{"compound": "Y2Ni3Ga5", "space_group": "#72", "method": "r²SCAN", "average atomic basin volume of yttrium from Bader analysis [Å^3]": 15.3, "average atomic basin volume of nickel from Bader analysis [Å^3]": 15.7, "average atomic basin volume of gallium from Bader analysis [Å^3]": 17.1}